| Compound | Space group | Theory | Remark | Result |
|---|---|---|---|---|
| Ra2LaBiO6 | No. 148 | HSE06+BSE | doubtful | binding energy of the first direct exciton 0.694 eV; n_BSE(589 nm) 2.287 |
| Ca2SiF8 | No. 12 | HSE06 hybrid DFT | doubtful: it includes the strain energy of another functional's geometry | E_form -3.74 eV/atom |
| LiHfPtIn | F-43m | DFT-LDA | - | CBM effective mass 1.34 mₑ |
| TaNi2In | No. 225 | r2SCAN meta-GGA | - | density of states within about 0.2 eV of the Fermi energy 0.526 states/eV per atom; mean carrier speed at the Fermi energy 3.924 10⁵ m/s |